First-principles data

Crystal & Space group & System & Method & Remark & Result \\
\hline
A15 Nb3Ge & Pm-3n & +3% uniaxial strain along [001], other dimensions held & HSE06 & - & density of states within about 0.2 eV of the Fermi level 0.869 states/eV per atom \\
NbRh & P2/m, #10 & at p = 3 GPa & r²SCAN & - & density of states within about 0.2 eV of the Fermi level 0.949 states/eV per atom \\
MgCd2Zn4O7 & Cm & +0.5% biaxial strain in the (001) plane & HSE06 & - & lowest optical phonon at the zone centre (negative if imaginary) 64.55 cm⁻¹ \\
ZrCu3 & P63/mmc & - & r2SCAN+SOC & - & volume 14.5 Å³/atom \\
PtPdCoNi$_3$ & R3m, #160 & - & r2SCAN+rVV10 & - & volume 12.1 Å³/atom \\
SiSe$_2$F$_5$ & C2/m, #12 & - & HSE06+D3(BJ) & doubtful: it includes the strain energy of another functional's geometry & formation energy -2.23 eV/atom \\
ordered Lu$_2$Si$_{0.5}$Ge$_{1.5}$O$_7$ & R-3m, #166 & - & WC & - & calculated smallest direct gap 3.898 eV \\
Zn$_3$Se$_2$Te & P3m1, #156 & - & PET-OMAD-S (machine-learned potential) & - & formation energy -0.56 eV/atom \\